Calculated properties

compound  system  theory  remark  lower limit of log10 of the uptake rate on H-covered Ru over that on SiO2 (150 °C)  lower limit of log10 of the uptake rate on H-covered Ru over that on SiO2 (250 °C)  upper limit of log10 of the uptake rate on H-covered Ru over that on SiO2 (150 °C)  upper limit of log10 of the uptake rate on H-covered Ru over that on SiO2 (250 °C)
Ru(0001), with a full layer of H in fcc hollows versus amorphous SiO2 with 4.1 OH per nm²  initial uptake of HfCl4 after the inhibitor (dimethylamino)trimethylsilane (100 Pa; a layer with a one-molecule gap in each cell wherever it stays), at 10 Pa precursor  transition-state theory on rev-vdW-DF2//r2SCAN+rVV10 (no better than guessing on published processes)  this method missed its lab check on sticking probabilities; first steps on ideal surfaces, not a film's selectivity; one patch of a glass that a learned potential made; the limits are for a further step that takes 1 s or no time; the slab has a lower form; this approach missed its lab check on selectivity; uptake on SiO2 may be too high  -15.0  -14.5  -10.3  -8.3